Formula, Symmetry, Case, Functional, Remark, Result
(11-20) hexagonal IrCo2Ni surface, #187, 7.8 Å film, LDA, doubtful: it includes the strain energy of another functional's geometry, surface energy σ 3.32 J/m^2
rhombohedral SrSn2As2, #166, "Ge incorporated on the Sn sublattice (Ge_{Sn}), 1 in 14", r²SCAN, -, "lattice parameter along the a axis 4.226 angstrom; unit cell dimension c 26.93 angstrom; ⟨d_NN⟩ (dopant site, 3-fold coordination) 2.644 angstrom; lattice volume change on a per-atom basis -0.896 %"
(11-20) hexagonal CaLaPd4Ga2 surface, #187, 6.5 Å film, GGA-PBEsol, -, theoretical E_g 0.00 eV
KCuS, Pnma, "(001) surface, 6.2 Å film", r²SCAN+D3(BJ)-ATM, -, electron affinity (EA) 1.10 eV
FeCo2Al8, Immm, -, MACE-MPA-0 (machine-learned potential), not the ground state, compression modulus 127 GPa
tetragonal BaNb7O9, #123, "Se incorporated on the O sublattice (Se_{O}) (site 1 of 4), 1 in 18", r²SCAN, -, "lattice parameter along the a axis 4.213 angstrom; unit cell dimension c 13.04 angstrom; ⟨d_NN⟩ (dopant site, 2-fold coordination) 2.492 angstrom; lattice volume change on a per-atom basis 5.323 %"
(010) orthorhombic LiMgInO3 surface, #44, 10.7 Å film, HSE, -, surface energy σ 0.91 J/m^2
Cu2HgSiSe4, Pmn21, "Te substituting for Hg, 1 in 4", GGA-PBEsol, doubtful, substitution energy E_sub 1.68 eV